Computed values

Within r2SCAN molecular dynamics, one impact of a neutral 15 eV Ar atom on F/Si(100) at a coverage of 13.5 atoms/nm² (starting from the clean p(2×2) buckled-dimer surface) (incident along the normal, aimed at a point 0.1 Å from the highest atom, which is F, on a line that passes 0.10 Å from F 1.0 Å above the top and 1.01 Å from Si 0.2 Å below the top, slab at 0 K, depths below the host's highest atom, negative above it) (remark: the total energy wasn't well conserved; one trajectory, not a mean) is found to have a kinetic energy (KE) of the bombarding particle after 1.3 fs of 15.01 eV, a kinetic energy (KE) of the bombarding particle after 8.9 fs of 14.87 eV, a kinetic energy (KE) of the bombarding particle after 16.7 fs of 12.99 eV, a kinetic energy (KE) of the bombarding particle after 23.9 fs of 6.22 eV, a kinetic energy (KE) of the bombarding particle after 27.8 fs of 2.99 eV and a kinetic energy (KE) of the bombarding particle after 55.4 fs of 0.69 eV. The ligand transfer F* + NbCl5 → Cl* + NbFCl4, which hands Cl to a top Ga atom (originally bonded to 5 F) on GaF3(01-12) at its fivefold site (2.01 nm² cell) was studied in HSE06-D3(BJ)//r2SCAN+rVV10 (remark: r2SCAN+rVV10 missed its lab check on barriers; a lower path may exist; a more strongly bound state lies off this path; no saddle was found; the ligand ends on another atom), where its effective barrier including desorption, defined as the largest rise from any state to a later state equals 1.22 eV.